First-principles data

Crystal  Symmetry  Case  Method  Remark  Result  experimental value
rhombohedral Sr₂AgCu  R3m, rhombohedral  -  MACE-MPA-0 (machine-learned potential)  -  C44 7.84 GPa; Poisson's ratio (Voigt–Reuss–Hill average) 0.281; longitudinal sound speed in the polycrystalline material 2.812 km/s; speed of sound (shear waves, polycrystal) 1.551 km/s; Debye temperature derived from elastic moduli 156.9 K  -
triclinic In₅GaAl₂O₁₂  P1, triclinic  -  r2SCAN+SOC  -  computed band-gap energy 2.49 eV  -
orthorhombic FeRuPt₄  Cmmm, orthorhombic  -  SevenNet-l3i5 (machine-learned potential)  -  largest normal-mode wavenumber at the simulation cell's Brillouin-zone center 228.9 1/cm  -
zinc-blende BP  F-43m  +1% uniaxial strain along [110]  optPBE-vdW  -  computed band-gap energy 1.31 eV  unstrained BP (adamantine, F-43m): band gap = 2.0 eV (300 K)
monoclinic Zn₃Al  C2/m, monoclinic  biaxially strained by -2% in the (010) plane  r2SCAN+D4  doubtful: the k-mesh, or the interpolation on it, may be too coarse  volume per atom 14.6 Å³ per atom  -
tetragonal Ti₄Cr  I4/m, tetragonal  biaxially strained by +3% in the (001) plane  AM05  -  computed band-gap energy 0.00 eV  -
trigonal Al₆P₂AsSb₃  P3m1, trigonal  using the Ga₆P₂AsSb₃ cell parameters  TASK  -  computed band-gap energy 1.10 eV  -
cubic HfRuFeAl  F4̄3m, cubic  -  HSE06  -  computed band-gap energy 0.00 eV  -